Calculations on Ba$_2$Ti$_6$O$_{13}$ (No. 12) with DFT (r2SCAN) yield a N(E) within ~0.4 eV of E$_F$ of 0.303 states/eV per atom. Calculations on Ba2LaFe3O9 (P-3m1) with DFT (r2SCAN) yield a N(E) within ~0.4 eV of E$_F$ of 0.188 states/eV per atom, a spin polarisation of the electronic states near the Fermi level of 9.46 % and a maximum local spin moment of 3.627 Bohr magnetons. Calculations on In substituting for Zn in La2Rh3Zn (R-3m) (1 in 4) with DFT (PBEsol) yield a N(E) within ~0.4 eV of E$_F$ of 0.502 states/eV per atom. With DFT (LDA), we obtain for Ta$_2$CS$_2$ (tantalum carbosulfide) (No. 12) a N(E) within ~0.4 eV of E$_F$ of 0.259 states/eV per atom. Calculations on a Sn substitutional on Al ($\mathrm{Sn_{Al}}$) (next to 6 Al, 3 Ta and 3 Zr) in Zr$_3$Ta$_3$Al$_2$C$_4$ (No. 156) (sublattice concentration 1/6) with HSE12 yield a N(E) within ~0.4 eV of E$_F$ of 0.241 states/eV per atom. With DFT (r2SCAN), we obtain for a neutral Al-on-Ga antisite ($\mathrm{Al_{Ga}}$) (site 3 of 4) in ordered CaGa$_{2.5}$Al$_{1.5}$ (No. 115) (30-site supercell) a N(E) within ~0.4 eV of E$_F$ of 0.231 states/eV per atom. Calculations on a neutral Li interstitial defect ($\mathrm{Li_{i}}$) in SnSi$_5$ (No. 36) (36-site supercell) with WC yield a N(E) within ~0.4 eV of E$_F$ of 0.171 states/eV per atom. With r2SCAN+SOC, we obtain for La$_{13}$Zn$_2$ (No. 2) a N(E) within ~0.4 eV of E$_F$ of 1.325 states/eV per atom.